First-principles data

* Cu₂Ag₅In₃ (space group Pm, No. 6), biaxial ε_∥ = +3%, (001) plane: DFT-PBE longest distance from Ag to its first shell of neighbours 3.368 Å, strain normal to the (001) plane -3.037 %
* MnB2ZrO6 (space group R-3): mBJ (remark: doubtful) hole mass (harmonic mean over directions) 2.715 m_e
* C15 TaV₂ (space group Fd3̄m, No. 227): r2SCAN+rVV10 density of states within about 0.2 eV of the Fermi level 1.259 states/eV per atom
* rock-salt TiN (space group Fm-3m), +1.5% uniaxial strain along [001]: DFT-r2SCAN theoretical band gap 0.0 eV; vs experimental value: unstrained TiN (rock-salt (B1), Fm-3m): band gap 0 eV (a metal, no gap)
* Sr₂FeTaO₆ (space group P4/mmm, No. 123), [100] axis strained by +1.5%, remaining dimensions unchanged: DFT-r2SCAN density of states within about 0.2 eV of the Fermi level 0.138 states/eV per atom, spin polarisation near the Fermi level -66.94 %, largest spin moment on one atom 4.005 μB, energy relative to the unstrained cell 2.835 meV/atom, uniaxial stress, positive in tension 5.022 GPa
* K₂OsCl₅Br (space group I4mm, No. 107): DFT-PBE lattice constant a 7.103 Å, lattice constant c 10.16 Å, density 3.405 g/cm³, mean distance to the nearest neighbour 2.634 Å, shortest distance from Cl to its first shell of neighbours 2.348 Å, longest distance from Cl to its first shell of neighbours 2.362 Å
* ZrSnSe₄, atomically thin sheet: DFT (LDA) work function 6.0 eV
* SnGeO₂ (space group Cmc2₁, No. 36): HSE06@PBE theoretical band gap 2.3 eV